Simulation summary

Crystal & Symmetry & Method & Result \\
\hline
ThNiRbS$_{3}$ & Cmcm & r²SCAN+rVV10 & electron density of states mass 8.6 m_e; effective density of conduction states at 300 K 6.3e+20 per cm³; distance to the next conduction band of its spin 0.00 eV; hole mass 4.1 m_e; hole density of states mass 8.1 m_e; effective density of valence states at 300 K 5.8e+20 per cm³ \\
SnAlTi$_{4}$ & C2/m & r2SCAN meta-GGA & nearest neighbours (Ti–Ti) 2.78 Å; nearest neighbours (Ti–Al) 2.83 Å; nearest neighbours (Ti–Sn) 2.88 Å \\
NaSr2WO6 & P21/c & r2SCAN meta-GGA & mean Bader charge (Na) 0.87 e; mean Bader charge (Sr) 1.64 e; mean Bader charge (W) 3.13 e; mean Bader charge (O) -1.21 e \\
LaBaSi$_{4}$N$_{7}$ & P6$_{3}$mc & HSE06 hybrid DFT & theoretical band gap 3.71 eV \\